compound & space group & case & theory & energy of substitution [eV] \\
\hline
CoPdAs6 (cobalt palladium arsenide) & No. 12 & Ge replacing As (Ge_As) (site 3 of 4), 1 in 24 & GGA-PBEsol & -0.17 \\
Zn7Se2Te5 & No. 8 & Cl replacing Te (Cl_Te) (site 5 of 5), 1 in 15 & GGA-PBEsol & 0.67 \\